Formula; Symmetry; Case; Theory; Result
Sc5Al2N7; R-3m; +0.5% biaxial strain in the (0001) plane; PET-OMAD-S (machine-learned potential); "energy relative to the unstrained cell 0.820 meV/atom; mean in-plane stress, positive in tension 2.516 GPa"
In2CuAg; Pm; -; rev-vdW-DF2; density of states within about 0.2 eV of the Fermi level 0.350 states/eV per atom